Calculated properties

transition-state theory on ωB97M-V//r2SCAN+rVV10 predicts that GaCl3 adsorbed on a-HfO<sub>2</sub> (6.7 OH/nm²) (slab cell with a surface area of 1.19 nm²) (remark: not checked against measurements; includes a surface proton's move; one patch of a glass that a learned potential made) has a k<sub>B</sub> T² d ln k<sub>des</sub>/dT for molecular desorption at 250 °C of 2.23 eV, a common logarithm of k<sub>des</sub> in s⁻¹ for the molecularly adsorbed species leaving intact at 150 °C of -9.2, a common logarithm of k<sub>des</sub> in s⁻¹ for the molecularly adsorbed species leaving intact at 250 °C of -4.1, a common logarithm of k<sub>des</sub> in s⁻¹ for the molecularly adsorbed species leaving intact at 350 °C of -0.7 and a common logarithm of k<sub>des</sub> in s⁻¹ for the molecularly adsorbed species leaving intact at 450 °C of 1.8.
transition-state theory on HSE06-D3(BJ)//r2SCAN+rVV10 predicts that bis(cyclopentadienyl)ruthenium adsorbed on β-Si<sub>3</sub>N<sub>4</sub>(0001) slab with surface densities of 6.0 nm⁻² for Cl and 6.0 nm⁻² for NH (slab cell with a surface area of 1.50 nm²) (remark: not checked against measurements) has a k<sub>B</sub> T² d ln k<sub>des</sub>/dT for molecular desorption at 250 °C of 0.40 eV, a common logarithm of k<sub>des</sub> in s⁻¹ for the molecularly adsorbed species leaving intact at 150 °C of 11.4, a common logarithm of k<sub>des</sub> in s⁻¹ for the molecularly adsorbed species leaving intact at 250 °C of 12.3 and a common logarithm of k<sub>des</sub> in s⁻¹ for the molecularly adsorbed species leaving intact at 350 °C of 12.9.
transition-state theory on optB88-vdW//r2SCAN+rVV10 predicts that tricarbonyl(trimethylenemethane)ruthenium adsorbed on a full inhibitor layer of (dimethylamino)dimethyl(octyl)silane (bound by SiMe2(nOct)(NMe2) → SiC12H28N* + ½ H2; 1.9 per nm²) on bare Ru(0001) surface (slab cell with a surface area of 1.57 nm²) (remark: not checked against measurements; it binds more strongly between the inhibitors; with estimated vibrations) has a k<sub>B</sub> T² d ln k<sub>des</sub>/dT for molecular desorption at 250 °C of 1.06 eV, a common logarithm of k<sub>des</sub> in s⁻¹ for the molecularly adsorbed species leaving intact at 150 °C of 4.9, a common logarithm of k<sub>des</sub> in s⁻¹ for the molecularly adsorbed species leaving intact at 250 °C of 7.3 and a common logarithm of k<sub>des</sub> in s⁻¹ for the molecularly adsorbed species leaving intact at 350 °C of 9.0.
transition-state theory on rev-vdW-DF2//r2SCAN+rVV10 predicts that H2O adsorbed on a full inhibitor layer of 1-hexyne (bound by BuCCH → C6H9* + ½ H2; 5.4 per nm²) on bare W(110) surface (slab cell with a surface area of 1.48 nm²) (remark: r2SCAN+rVV10 missed its lab check on layers' densities and losses) has a k<sub>B</sub> T² d ln k<sub>des</sub>/dT for molecular desorption at 250 °C of 0.23 eV, a common logarithm of k<sub>des</sub> in s⁻¹ for the molecularly adsorbed species leaving intact at 150 °C of 12.1, a common logarithm of k<sub>des</sub> in s⁻¹ for the molecularly adsorbed species leaving intact at 250 °C of 12.7 and a common logarithm of k<sub>des</sub> in s⁻¹ for the molecularly adsorbed species leaving intact at 350 °C of 13.0.